{"formula": "Y2ScZrO", "sg": "P4/mmm", "xc": "r²SCAN", "average Bader charge of Y [e]": 0.90, "average Bader charge of Sc [e]": 0.58, "average Bader charge of Zr [e]": -0.81, "average Bader charge of O [e]": -1.57}